First-principles data

We ran r²SCAN on Zr3Rh2Cu [P4/mmm] and found that its mean Bader basin volume (Zr) is 14.2 Å³, its mean Bader basin volume (Rh) is 22.0 Å³ and its mean Bader basin volume (Cu) is 18.6 Å³. We ran r²SCAN on BiZn2ScO6 [R3] and found that its volume is 11.7 Å³ per atom. When Sc2Al3Ge2 [C2/m] is calculated with r²SCAN, the nearest neighbours (Ge–Ge) is 2.48 Å, the nearest neighbours (Al–Ge) is 2.59 Å and the nearest neighbours (Sc–Ge) is 2.74 Å. We ran r2SCAN shifted to the HSE06 gap on Sr3Sc2O5Se [P4/mmm] and found that its refractive index at 589 nm (across c) is 2.11 and its refractive index at 589 nm (along c) is 2.13. When Ba2CeHgSe5 [Cmc2_1] is calculated with r2SCAN+rVV10, the mean Bader charge (Ba) is 1.46 e, the mean Bader charge (Ce) is 1.84 e, the mean Bader charge (Hg) is 0.32 e and the mean Bader charge (Se) is -1.01 e. When C9H14AgN3O5 [P-1] is calculated with r2SCAN+rVV10, the energy of formation is -0.32 eV per atom. We ran r2SCAN+U on YFeO3 [R-3c] and found that its mean electron mass is 22.00 electron masses. We ran r²SCAN on Sc2MgRh4Al [P4/mmm] and found that its bulk modulus is 158 GPa.